DFT results

Q: What does HSE06-D3(BJ)//r2SCAN+rVV10 give for a full inhibitor layer of benzenethiol (bound by PhSH + OH* → C6H5S* + H2O) on amorphous HfO2 surface with an OH density of 6.7 nm⁻² (A = 1.19 nm², θ = 4.2 molecules nm⁻²) (remark: r2SCAN+rVV10 missed its lab check on layers' densities and losses; one patch of a glass that a learned potential made; the full layer is unfavourable at 200 °C and 100 Pa)?
A: The mean reaction energy per molecule is -0.32 eV and the reaction energy for refilling the vacancy left by the most weakly bound molecule is 0.09 eV.